DFT results

| formula | symmetry | case | method | surface formation energy [J/m^2] |
|---|---|---|---|---|
| BaYZn2Ge2 | P-3m1 | (11-20) surface, 6.4 Å film | GGA-PBEsol | 1.00 |